DFT results

According to r2SCAN, the trigonal Mo2CrRuN4(10-10) surface (P-3m1) (9.7 Å thick film) has a net moment of 0.3 μB per atom.

According to r2SCAN+rVV10, the cubic Ni8N(111) surface (Fm-3m) (8.2 Å thick film) has a net moment of 0.5 μB per atom.

According to r2SCAN, the tetragonal BaMnCoP2(100) surface (I-4m2) (3.8 Å thick film) has a net moment of 1.0 μB per atom.

At the HSE06 level, the tetragonal Co2B(100) surface (I4/mcm) (7.4 Å thick film) shows a net moment of 1.0 μB per atom.

At the HISS level, the (001) surface of CoVO4 (C2/m) (5.9 Å film) shows a net moment of 0.3 μB per atom.

At the PBEsol level, tetragonal MnPtPdNi5 (P4/mmm) shows a net moment of 0.7 μB per atom.

At the r2SCAN level, a (110)-cut slab of PdNi4 (approximately 9 Å thick, {100} in cubic notation, with platinum replacing the outermost palladium) shows a net moment of 0.7 μB per atom.

According to PBEsol, the trigonal CrTi2MoN4(11-20) surface (P3m1) (5.6 Å thick film) has a net moment of 0.1 μB per atom.

According to PBEsol+SOC, the (100) surface of UOSe (P4/nmm) (7.6 Å film) has a net moment of 0.5 μB per atom.

At the r2SCAN level, monoclinic Ag2Cu2TeO6 (C2/m) (remark: not the ground state) shows a net moment of 0.2 μB per atom.

At the PBEsol level, a (10-10)-cut slab of FePt2 (with a thickness of about 13 Å) shows a net moment of 1.3 μB per atom.

At the HSE06 level, the orthorhombic TaV2Ge6(001) surface (C222) (13.2 Å thick film) shows a net moment of 0.3 μB per atom.

According to GAM, tetragonal Ti4IrCo (P4/mmm) has a net moment of 0.1 μB per atom.

At the HSE03 level, the cubic ScZrRuFe(110) surface (F-43m) (8.9 Å thick film) shows a net moment of 0.5 μB per atom.

At the r2SCAN level, cubic Rh2NiAl (Fm-3m) shows a net moment of 0.5 μB per atom.

According to rVV10, an atomically thin sheet of monoclinic Cr3CoTe8 (C2/m) (2-layer stack) has a net moment of 0.6 μB per atom.